TaNbCo₄Al₂ (No. 123)
functional: PBEsol+DMFT
largest lasting moment of a d shell in the paramagnet: 0.510 μB
largest instantaneous moment of a d shell: 1.705 μB
mass enhancement of the quasiparticles: 1.922

HfSnO₄ (No. 30)
functional: DFT-PBEsol
formation energy: -2.69 eV per atom